Simulation summary

Task: estimate the r²SCAN result for Tl3O(NO2) (Pm).
Answer: volume 22 Å³ per atom

Task: estimate the r²SCAN result for Li11Co2N7 (P1).
Answer: volume 9 Å³ per atom